Simulation summary

When a (100)-oriented surface of monoclinic Na2CN2 (space group C2/m) (7.1 Å thick) is calculated with DFT-r2SCAN, the IP is 4.12 eV.
When orthorhombic TiIr (space group Cmcm) is calculated with DFT-PBEsol, the Debye temperature from elastic constants is 345.6 K.
When a (010)-oriented surface of monoclinic SnSi6C (space group Cm) (5.5 Å thick) is calculated with rev-vdW-DF2 (remark: doubtful: the gap is so narrow that the bands may be crossed or inverted), the calculated band gap is 0.11 eV.
When the v_Mo⁰ defect (site 3 of 3) in trigonal Mo3VS5Se3 (space group P3m1) (36-atom supercell) is calculated with r2SCAN+D3(BJ), the mean outward displacement of first-shell atoms from the defect site is 0.005 Å and the maximum host-atom displacement Δr_max is 0.168 Å.
When a (100)-oriented surface of tetragonal MgSc2Pt2 (space group P4/mbm) (3.7 Å thick) is calculated with DFT-PBEsol, the density of states N(E) averaged over approximately EF ± 0.2 eV is 0.934 states/eV per atom.
When a (11-20)-oriented surface of trigonal CoAl (space group P3m1) (6.7 Å thick) is calculated with HSE03, the calculated band gap is 0.00 eV. Experimentally, bulk CoAl (Pm-3m) has a band gap of 0 eV (metallic, no gap).
We ran DFT-r2SCAN on a (010)-oriented surface of orthorhombic KH2N (space group P21212) (10.5 Å thick) and found that its IP is 3.12 eV.
We ran PET-OMAD-S (machine-learned potential) on monoclinic Ga5PNAs2Sb (space group Cm) and found that its bulk modulus B is 74 GPa.
We ran TPSSh on N substituting for O in Li8PtO6 (space group R-3) (16.7% N) and found that its calculated widest DOS gap near the Fermi level EF is 1.502 eV, its calculated E_LUMO − E_HOMO is 1.502 eV, its net μ_spin per cell is 1 μ_B and its maximum atom-resolved spin moment is 0.512 μ_B.
We ran SOGGA11 on Ni3InSn5 (space group P6/mmm) and found that its density of states N(E) averaged over approximately EF ± 0.4 eV is 0.590 states/eV per atom.
When rhombohedral InGa4P2Sb3 (space group R3m) is calculated with DFT-r2SCAN, the ΔHf is -0.27 eV/atom.
We ran r2SCAN+SOC on the Ta_Ir⁰ defect in L10 TaIr (32-atom supercell) and found that its density of states N(E) averaged over approximately EF ± 0.4 eV is 0.658 states/eV per atom.